Rh3Zr3Hf2 [Immm, orthorhombic], (010) surface plane, thickness t = 11.7 Å by SevenNet-0 (machine-learned potential) => surface formation energy 1.3 J/m2
Sr2La2O5 [Cmce], Hf substituting for La, 1 in 8 by r2SCAN => a 12.38 Å, lattice parameter b 6.826 Å, lattice parameter c 6.705 Å, average distance from the impurity site to the 8 nearest atoms 2.491 Å, volume change per atom -1.332 %
Ni2Ti3 [P4/mmm, tetragonal], (110) surface plane, thickness t = 8.4 Å by r2SCAN => average distance from each atom to its closest neighbor 2.462 Å, film thickness measured between the outermost atomic centers 6.997 Å, minimum distance between any two atoms 2.371 Å
Cu3Sr5 [Fmmm, orthorhombic] by WC => N(E) within ~0.4 eV of E_F 0.671 states/eV per atom
Ru6Ti5Sb [Immm, orthorhombic] by r2SCAN => N(E) within ~0.4 eV of E_F 0.571 states/eV per atom
Ti3Se [Cmcm], (010) surface, 9.4 Å film by r2SCAN => theoretical band gap 0.0 eV
Zn3AgRh2 [P4/mmm, tetragonal], neutral Ag on the Rh site (Ag_Rh), relative to the pure elements, supercell of 24 atoms by MACE-MPA-0 (machine-learned potential) => defect formation enthalpy ΔH_f 0.7 eV
FeCr4Nb5 [P4/mmm, tetragonal], (101) surface plane, thickness t = 9.0 Å by r2SCAN+rVV10 => surface formation energy 2.8 J/m2
AuPd3Sb8 [R-3, rhombohedral], (0001) surface plane, thickness t = 11.3 Å by PBEsol => N(E) within ~0.2 eV of E_F 0.477 states/eV per atom
Ni5Ir3Si8 [Cm, monoclinic], Pd substitutional on Ir (Pd_Ir) (6-fold site), 1/6 substitution by r2SCAN+SOC => N(E) within ~0.4 eV of E_F 0.236 states/eV per atom
Zr2MoSi2 [P4/mbm] by OFR2 => cell volume per atom 17 Å^3/atom
Al7PAs6 [Cm, monoclinic], Si substitutional on P (Si_P), 1/5 substitution by r2SCAN => ΔE_sub 2.8 eV